* CsAlBiH (P3m1, No. 156): evGW0@PBEsol calculated band gap 1.24 eV
* BaRu2AsP (I4mm): HSE06 density of states within about 0.4 eV of the Fermi level 0.262 states/eV per atom
* Ta4Rh (I4/m, No. 87), (110)-oriented surface, 15.1 Å film: r2SCAN+D3(BJ)-ATM surface energy 3.80 J/m²
* Rb2PBr5, film, in (100) orientation,, about 12 Å thick (on the ordered crystal's own axes), with I for the outermost Br: HSE12s electron affinity 3.39 eV
* Ba2HfOS3 (Immm, No. 71), (010)-oriented surface, 7.5 Å film: PBEsol calculated smallest direct gap 1.179 eV
* Li2BaSiTe4 (I-42m, No. 121), antimony substituting for tellurium (SbTe), 1 in 16: SCAN0 (remark: doubtful) calculated widest gap near the Fermi level 1.587 eV
* CdHg3Zn2Te6 (Pm, No. 6): r2SCAN lattice constant a 7.860 Å, lattice constant b 4.529 Å, lattice constant c 11.11 Å
* HfPd2In (P4/mmm, No. 123), lead substituting for indium (PbIn), under +1.6% of biaxial strain in the (001) plane (on the ordered crystal's own axes), 1 in 8: MACE-MPA-0 (machine-learned potential) substitution energy 0.48 eV